Simulation summary

The C_O defect in hafnon (HfSiO4) was studied in HSE (remark: this charge state isn't settled), where its nearest-neighbour C–O distance, charge state +1 equals 1.49 Å and its distance of the C atom from the lattice site, charge +1 equals 0.85 Å.